Calculated properties

With r²SCAN, we obtain for Li2CdHfF8 (I-4) a NN Li–F separation of 1.87 Å, a NN Hf–F separation of 2.07 Å and a NN Cd–F separation of 2.27 Å. Calculations on Fr2AgAuCl6 (I4/mmm) with r²SCAN+rVV10 yield a NN Au–Cl separation of 2.34 Å, a NN Ag–Cl separation of 2.40 Å and a NN Fr–Cl separation of 3.65 Å.